Q: What does r2SCAN give for the Ir Σ9(221) GB with F segregated to the spacious substitutional site?
A: The GB excess volume is 0.748 Å and the RA product is 0.839 fΩ m².

Task: estimate the r2SCAN result for a Σ3(111) grain boundary in Mo with O in hole 3, in a 2-fold cell.
Answer: GB excess volume 0.480 Å and RA product 0.936 fΩ m²

Q: What does r2SCAN give for a Ru (11-22) GB whose interstitial sites 1 and 3 are occupied by S and O solutes respectively?
A: The GB excess volume is 1.04 Å and the RA product is 0.896 fΩ m².

Task: estimate the r2SCAN result for the Rh Σ9(221) grain boundary with B, C and S at interstitial sites 1, 2 and 3 respectively.
Answer: GB excess volume 1.34 Å and RA product 0.819 fΩ m²

Q: What does r2SCAN give for the C-doped Ru (10-13) GB (interstitial site 1)?
A: The GB excess volume is 0.273 Å and the RA product is 0.386 fΩ m².

Task: estimate the r2SCAN result for the S-doped Cu Σ3(112) grain boundary (interstitial site 1).
Answer: GB excess volume 1.11 Å and RA product 0.674 fΩ m²

Q: What does r2SCAN give for a (10-13) grain boundary in ruthenium where O occupies void 1 and N replaces the host atom at the compressed site?
A: The GB excess volume is 0.805 Å and the RA product is 0.671 fΩ m².

Task: estimate the r2SCAN result for the P-doped Co Σ5(310) GB (interstitial site 1).
Answer: GB excess volume 0.543 Å and RA product 1.022 fΩ m²

Q: What does r2SCAN give for a Σ11(332) grain boundary in W with B in hole 2 and O in hole 3 and P for its roomy atom?
A: The GB excess volume is 1.22 Å and the RA product is 1.754 fΩ m².